Computed values

GaMe3 adsorbed on fluorinated α-Al2O3(0001), with 5.1 terminal F and 5.1 bridging F per nm², adsorbed as the whole molecule, 0.73 per square nanometre by r2SCAN+rVV10 (remark: partly dissociated, with a bond stretched by over 18%; at best metastable, as a reacted form is lower in r2SCAN+rVV10; a bond of the surface opens) -> surface distortion energy 1.68 eV, adsorbate strain energy (distortion/interaction analysis) 1.87 eV, interaction energy of the strained adsorbate and surface in the distortion/interaction analysis -4.60 eV, ΔE$_{c}$,nl on adsorption (nonlocal dispersion term) -0.35 eV
dicobalt hexacarbonyl tert-butylacetylene adsorbed on Si(100)-(2×1), with one F on each dimer atom, adsorbed as the whole molecule, 0.42 per square nanometre by r2SCAN+rVV10 -> surface distortion energy 0.06 eV, adsorbate strain energy (distortion/interaction analysis) 0.03 eV, interaction energy of the strained adsorbate and surface in the distortion/interaction analysis -0.94 eV, ΔE$_{c}$,nl on adsorption (nonlocal dispersion term) -0.56 eV
octafluorocyclobutane adsorbed on bare Al(111), adsorbed as the whole molecule, 0.91 per square nanometre by r2SCAN+rVV10 -> surface distortion energy 0.00 eV, adsorbate strain energy (distortion/interaction analysis) 0.01 eV, interaction energy of the strained adsorbate and surface in the distortion/interaction analysis -0.30 eV, ΔE$_{c}$,nl on adsorption (nonlocal dispersion term) -0.23 eV
SiH2(NEt2)2 adsorbed on fluorinated bixbyite Y2O3(111), with 3.1 bridging F per nm², adsorbed as the whole molecule, 0.52 per square nanometre by r2SCAN+rVV10 -> surface distortion energy 0.49 eV, adsorbate strain energy (distortion/interaction analysis) 1.75 eV, interaction energy of the strained adsorbate and surface in the distortion/interaction analysis -4.27 eV, ΔE$_{c}$,nl on adsorption (nonlocal dispersion term) -0.77 eV
GaMe3 adsorbed on β-Si3N4(10-10) with 4.5 NH2 and 4.5 NH per nm², coverage 0.76 per nm², intact by r2SCAN+rVV10 -> surface distortion energy 0.33 eV, adsorbate strain energy (distortion/interaction analysis) 0.43 eV, interaction energy of the strained adsorbate and surface in the distortion/interaction analysis -1.97 eV, ΔE$_{c}$,nl on adsorption (nonlocal dispersion term) -0.37 eV
NO on chlorine-terminated monoclinic HfO$_{2}$($\bar{1}$11) with terminal and bridging Cl densities of 2.3 and 6.9 per nm², adsorbed as the whole molecule, 0.76 per square nanometre by r2SCAN+rVV10 -> surface distortion energy 0.01 eV, adsorbate strain energy (distortion/interaction analysis) 0.00 eV, interaction energy of the strained adsorbate and surface in the distortion/interaction analysis -0.20 eV, ΔE$_{c}$,nl on adsorption (nonlocal dispersion term) -0.10 eV, change in zero-point energy upon adsorption 0.02 eV, ω$_{max}$ of the adsorbate (harmonic) 1941 1/cm
SiH$_{3}$(NiPr$_{2}$) adsorbed on bare wurtzite-phase ZnO(10$\bar{1}$0), adsorbed as the whole molecule, 0.75 per square nanometre by r2SCAN+rVV10 (remark: at best metastable, as a reacted form is lower in r2SCAN+rVV10) -> surface distortion energy 0.35 eV, adsorbate strain energy (distortion/interaction analysis) 0.40 eV, interaction energy of the strained adsorbate and surface in the distortion/interaction analysis -2.23 eV, ΔE$_{c}$,nl on adsorption (nonlocal dispersion term) -0.61 eV
MeOH adsorbed on bare Ge(111), with adatoms and rest atoms (2×2), adsorbed as the whole molecule, 0.60 per square nanometre by r2SCAN+rVV10 -> surface distortion energy 0.04 eV, adsorbate strain energy (distortion/interaction analysis) 0.01 eV, interaction energy of the strained adsorbate and surface in the distortion/interaction analysis -0.46 eV, ΔE$_{c}$,nl on adsorption (nonlocal dispersion term) -0.14 eV, change in zero-point energy upon adsorption 0.03 eV, ω$_{max}$ of the adsorbate (harmonic) 3557 1/cm
SiF$_{4}$(ads) on clean Cu(100), adsorbed as the whole molecule, 0.99 per square nanometre by r2SCAN+rVV10 -> surface distortion energy 0.00 eV, adsorbate strain energy (distortion/interaction analysis) 0.00 eV, interaction energy of the strained adsorbate and surface in the distortion/interaction analysis -0.30 eV, ΔE$_{c}$,nl on adsorption (nonlocal dispersion term) -0.19 eV, change in zero-point energy upon adsorption 0.00 eV, ω$_{max}$ of the adsorbate (harmonic) 1021 1/cm
clean ZrN(100) with adsorbed MoO$_{2}$Cl$_{2}$, adsorbed as the whole molecule, 0.73 per square nanometre by r2SCAN+rVV10 -> surface distortion energy 1.53 eV, adsorbate strain energy (distortion/interaction analysis) 5.90 eV, interaction energy of the strained adsorbate and surface in the distortion/interaction analysis -14.08 eV, ΔE$_{c}$,nl on adsorption (nonlocal dispersion term) -0.54 eV, change in zero-point energy upon adsorption 0.01 eV, ω$_{max}$ of the adsorbate (harmonic) 693 1/cm
OH adsorption on fluorinated monoclinic ZrO$_{2}$(001), bridging F coverage 7.5 nm⁻², adsorbed as the whole molecule, 0.93 per square nanometre by r2SCAN+rVV10 -> surface distortion energy 0.29 eV, adsorbate strain energy (distortion/interaction analysis) 0.01 eV, interaction energy of the strained adsorbate and surface in the distortion/interaction analysis -1.56 eV, ΔE$_{c}$,nl on adsorption (nonlocal dispersion term) -0.12 eV, change in zero-point energy upon adsorption 0.11 eV, ω$_{max}$ of the adsorbate (harmonic) 3770 1/cm
MeOH adsorbed on bare tetragonal SrTiO3(001), TiO2-ended, coverage 0.83 per nm², intact by r2SCAN+rVV10 (remark: the real surface's reconstruction is left out) -> surface distortion energy 0.12 eV, adsorbate strain energy (distortion/interaction analysis) 0.02 eV, interaction energy of the strained adsorbate and surface in the distortion/interaction analysis -1.27 eV, ΔE$_{c}$,nl on adsorption (nonlocal dispersion term) -0.18 eV, change in zero-point energy upon adsorption 0.07 eV, ω$_{max}$ of the adsorbate (harmonic) 3707 1/cm